Crystal & Symmetry & Functional & Remark & top zone-centre optical mode [cm^-1] \\
\hline
monoclinic InAlS3 & Cc & DFT-HSE06 & without LO-TO splitting & 499 \\